Simulation summary

Q: What does r2SCAN+rVV10 give for a surface O atom (bonded to Si, and to Si of the adsorbate; 0.3 Å below the adsorbate-free surface's top heavy atom; one of 2 alike) beside the adsorbed product of the step O-H* + O-SiI3* → (O)2SiI2* + HI (earlier: SiI4 binds at O-H and loses I as HI) on amorphous SiO₂ with a surface OH density of 4.1 nm⁻² (adsorbed at a surface density of 0.69 × 10¹⁴ per cm²) (remark: one small patch, and a learned potential made the glass; the surface is metastable, as it has a lower form; the product may have lower forms)?
A: The d_O-Si is 1.63 Å and the O–Si bond length to the adsorbate is 1.63 Å.